Al2CaMg2Se6 in P1, triclinic / optB86b-vdW (remark: doubtful: it includes the strain energy of another functional's geometry) / enthalpy of mixing ΔH_mix from the R3 end members Mg3Al2Se6 and Ca3Al2Se6 24.12 meV atom⁻¹
Ca2MgAl2Se6 in P1 / optPBE-vdW (remark: doubtful: the cell and its end members may not have kept one structure) / enthalpy of mixing ΔH_mix from the R3 end members Mg3Al2Se6 and Ca3Al2Se6 33.72 meV atom⁻¹